V₄Pd intermetallic (Fmmm) (pressurized to 12 GPa) was studied in r2SCAN meta-GGA, where its bulk modulus equals 248 GPa.

Within r2SCAN meta-GGA, Mn6Te5S (R3) (+1.6% uniaxial strain along [11-20], other dimensions held) is found to have a largest spin moment on one atom of 4.415 μB, an energy relative to the unstrained cell of 1.635 meV/atom and a uniaxial stress, positive in tension of 1.395 GPa.

Within HSE06 hybrid DFT, the scandium copper germanide Sc₂CuGe₃ (P6̄m2) is found to have a density of states within about 0.2 eV of the Fermi level of 0.375 states/eV per atom.

Within TM, Fe₃Ir intermetallic (Immm) is found to have a density of states within about 0.2 eV of the Fermi level of 0.646 states/eV per atom, a mean Fermi velocity of 3.799 10⁵ m/s, a spin polarisation near the Fermi level of 1.09 % and a largest spin moment on one atom of 2.776 μB.